Computed values

According to DD-r2SCAN, a pair made of a substitutional carbon impurity at the oxygen site and a substitutional arsenic impurity at the silicon site in low quartz (SiO2) (net spin 0 μB at charge +1 and 1 μB at charge 0) (remark: it has rearranged away from the named sites; the same atoms are lower as another defect; such barriers missed their lab check, and real ones can be far lower) has a classical barrier for hole capture at charge state 0 (configuration-coordinate diagram) of 1.82 eV and a nonradiative hole capture barrier in the Marcus approximation, charge state 0 before capture of 1.41 eV.